Computed values

Formula  Symmetry  Functional  Result
TaNb3N4  P-6  r2SCAN  bulk modulus K 308 GPa
FeY₄As₄O  R3̄m  r2SCAN+rVV10  volume 21.2 A^3/atom
In₂Cu₃Sb₄  P4̄2m  r2SCAN+rVV10  density 6.38 g/cc; decomposition energy ΔEd (compound minus competing phases) 227 meV per atom; cohesive energy per atom 3.07 eV/atom; Fermi-level density of states 0.40 per eV per atom
Zn₂Co₃V  P3̄m1  r2SCAN  largest atomic magnetic moment 1.35 μB; magnetization 0.00 T; magnitude of the spin polarisation P at the Fermi energy 0.00 %